First-principles data

r2SCAN+rVV10 gives C19H16BrOP (space group P2_1) a mh* (∥ b) of 7.0 mₑ and an effective hole mass 5° away from the [10−1] direction of 22 mₑ.